Cd2SSe(11-20) surface in P3m1, no. 156, t_film = 4.3 Å by PBE+D3(BJ) (remark: doubtful: it includes the strain energy of another functional's geometry) -> surface energy σ 0.40 J m⁻²
ZrO2 in P42/nmc, neutral O vacancy, 24-atom cell, Zr-rich by GGA-PBEsol -> E_f 0.68 eV